Calculated properties

According to DFT (PBEsol), MgCd4TeS4 [Imm2] has a V/N of 26.0 Å³ per atom.

At the DFT (PBEsol) level, trigonal AgC2N3 [P3121] (+2.25% shear strain between [0001] and [11-20]) shows a calculated minimum direct band gap of 3.074 eV.